First-principles data

Q: What does harmonic transition-state theory on optB88-vdW//rev-vdW-DF2 give for the bond scission of adsorbed CH$_{3}$C(C)CHC that gives CH$_{2}$C(C)CHC* and H* on ruthenium (0001) (remark: the same calculation in rev-vdW-DF2 missed its lab check on barriers)?
A: The log10(k$_{f}$/s⁻¹) at 200 °C is 4.9, the log10(k$_{f}$/s⁻¹) at 300 °C is 6.3, the log10(k$_{f}$/s⁻¹) at 400 °C is 7.2 and the 300 °C reverse rate constant per site at unit coverages, log10(k/s⁻¹) is 5.9.